DFT results

At the PBEsol at r2SCAN's lattice level, a chlorine–bismuth defect pair (Cl_i–Bi_Si) in Si-I (charge state 0, C1 symmetry, close to Cs) (remark: may depend on the cell's size and k-points) shows a length of the defect's Cl-Si bond of 2.128 angstrom.